Simulation summary

| formula | symmetry | functional | remark | result |
|---|---|---|---|---|
| ZnHfO3 | R-3, rhombohedral | GGA-PBEsol | - | electron effective mass 0.39 m0 |
| ScRu2 | Fd-3m, cubic | GGA-PBEsol | - | atomic volume 15.9 Å³ per atom |
| CaTiPb2O6 | F-43m | LDA | doubtful: it includes the strain energy of another functional's geometry | formation energy from the elements -2.20 eV atom⁻¹ |
| Zr5Cu3 | P4/mmm | GGA-PBEsol | - | formation energy from the elements -0.13 eV atom⁻¹ |